Simulation summary

We ran WC on calcium indium carbide (CaIn2C2) [#10] (remark: without LO-TO splitting) and found that its highest Γ-point phonon frequency is 698 cm^-1. We ran GFN1-xTB (tight binding) on rock-salt TiN [Fm-3m] (+1.5% biaxial strain in the (001) plane) (remark: without LO-TO splitting) and found that its highest Γ-point phonon frequency is 317 cm^-1. We ran GGA-PBEsol on hafnium zirconate (HfZrO4) [#119] (remark: without LO-TO splitting) and found that its highest Γ-point phonon frequency is 638 cm^-1. When Al3As2Sb [P3m1] (+0.5% biaxial strain in the (0001) plane) is calculated with r²SCAN (remark: without LO-TO splitting), the highest Γ-point phonon frequency is 377 cm^-1.